DFT results

Crystal  Space group  System  Functional  Result
Zn4TiO5  Pm  -  r2SCAN+U  net moment 0.0 μB per atom
Co4NiIr5  Amm2  (100) surface  r²SCAN  surface energy 2.3 J/m²
Li3BaHoO4  Pnma  -  r²SCAN  energy of formation -2.7 eV per atom
Fe6In7GaO21  P63/m  -  r2SCAN+U  energy of formation -1.8 eV per atom
ScTi4Co3Pd12  P4mm  (101) surface  r²SCAN  surface energy 2.1 J/m²
Mg3CoNiAl  F-43m  -  r²SCAN  energy of formation -0.2 eV per atom
V9InSn2  Cmcm  -  r²SCAN  net moment 0.0 μB per atom
Ba2Ag2WTe5  P-1  -  r²SCAN  density 6.77 g/cm³; energy above competing phases 54 meV/atom; cohesive energy 3.78 eV/atom; states at Fermi level 0.08 per eV per atom